DFT results

Li2AgCu2 (space group I4/mmm, no. 139) by vdW-DF-cx (remark: doubtful: it includes the strain energy of another functional's geometry) -> energy of mixing from Ag3Cu2 and Li3Cu2 in the I4/mmm structure -68.76 meV/atom
Ba5SSe4 (space group Immm, no. 71), uniaxially strained by +2.4% along [010] by DFT (r2SCAN) (remark: without LO-TO splitting) -> highest zone-center phonon 197 cm⁻¹
MgZn4Te2Se3 (space group P1) by hybrid DFT (HSE06) -> computed smallest direct gap 2.468 eV
CaCd5P4 (space group P-3m1, no. 164) by MS1 -> computed band gap 0.17 eV
ScCu2NiB (space group P4/mmm, no. 123), at the lattice parameters of ScIr2NiB by DFT (r2SCAN) -> mean distance to the nearest neighbour 2.171 Å, mean distance from the Cu site to its 2 nearest neighbours 2.056 Å
MgHgZn2Te4 (space group P3m1, no. 156) by DFT-PBEsol -> elastic constant C13 27.93 GPa, elastic constant C33 82.04 GPa, elastic constant C44 12.77 GPa, Poisson's ratio (Hill average) 0.333, longitudinal speed of sound in a polycrystal 3.339 km/s, transverse speed of sound in a polycrystal 1.672 km/s
CaZnOSe (space group P63mc, no. 186) by DFT (r2SCAN) -> hole mass (harmonic mean over directions) 0.410 m_e
TiZr3SSe7 (space group P3m1, no. 156), +0.5% isotropic strain within the (0001) plane by HISS+SOC -> computed band gap 0.92 eV